Within DFT-r2SCAN, P on the As site (P_As) in Sc8CAs3S3 (space group R-3m) (1 in 6) is found to have a substitutional energy of -0.4 eV.

Within HISS, a (110) surface slab of MgCaSrP2 (about 8 Å thick (on the ordered crystal's own axes), with Hg for the outermost Ca) is found to have an E_vac − E_CBM of 2.6 eV.

The (010) surface of MgHgS2 (space group Cm) (4.1 Å film) was studied in DFT-PBEsol, where its ionisation energy equals 6.1 eV.

the Zn3Mg4(10-11) surface (space group P6_3/m) (7.7 Å film) was studied in DFT-PBEsol, where its surface energy σ equals 0.8 J/m².

C substituting for As in Al4N2PAs (space group P3m1) (1 in 4) was studied in MACE-MPA-0 (machine-learned potential), where its substitutional energy equals 0.1 eV.

The (100) surface of In3B2PAs4 (space group Imm2) (3.8 Å film) was studied in DFT-PBEsol, where its ionisation energy equals 4.2 eV.

AlIn7P4As4 (space group Pm) was studied in PET-MAD-S 1.6 (machine-learned potential), where its Hill shear modulus equals 28.61 GPa, its Hill Young's modulus EH equals 74.33 GPa, its ν (Hill average) equals 0.299 and its Vickers hardness HV from an empirical formula equals 4.319 GPa.

Within r2SCAN+SOC, S on the As site (S_As) in Pb2AsI (space group R3m) (1 in 7) is found to have a DOS within ~0.4 eV of EF of 0.212 states/eV per atom.

Within DFT-PBEsol, NiPd3Se4 (space group P4_2/m) (remark: doubtful: the average over energy may be far from the value at the Fermi level itself, and can even change the other way) is found to have a DOS within ~0.4 eV of EF of 0.524 states/eV per atom.

The (100) surface of ScGe2 (space group Cmcm) (5.8 Å film) was studied in DFT-PBEsol, where its surface energy σ equals 1.6 J/m².

Within r2SCAN+D3(BJ), a neutral B-on-Al antisite in Ga3Al2B3P8 (space group P222) (32-atom cell, from the pure elements) is found to have a defect formation enthalpy ΔHf of 0.9 eV.

Cu substituting for Ga in zinc-blende GaSb (space group F-43m) (1 in 16) was studied in DFT-r2SCAN (remark: doubtful), where its substitutional energy equals 0.9 eV.

the Pd6BBi2(111) surface (space group Fm-3m) (9.6 Å film) was studied in vdW-DF2 (remark: doubtful), where its DOS within ~0.2 eV of EF equals 0.518 states/eV per atom.

Within DFT-r2SCAN, AuSbTe2 (space group Cmmm) is found to have a DOS within ~0.4 eV of EF of 0.451 states/eV per atom.

Au on the Cu site (Au_Cu) in T′-lanthanum cuprate (1 in 5) was studied in vdW-DF (remark: doubtful: the average over energy may be far from the value at the Fermi level itself, and can even change the other way), where its DOS within ~0.4 eV of EF equals 0.160 states/eV per atom.

Within DFT-PBEsol, the ZnRhRuV(110) surface (space group F-43m) (4.2 Å film) (remark: doubtful) is found to have a DOS within ~0.2 eV of EF of 0.707 states/eV per atom.